{"formula": "(111) face of bare copper", "case": "ordered monolayer of the phosphonic acid C12H11O3P (R-PO(OH)2 → RPO3H* + ½ H2, R = biphenyl-4-yl)", "xc": "optB88-vdW on rev-vdW-DF2 geometries", "remark": "this kind of calculation missed its lab check", "surface density that minimises the energy per adsorbed molecule (3.64, 4.55 and 5.21 compared) [molecules/nm²]": 3.64}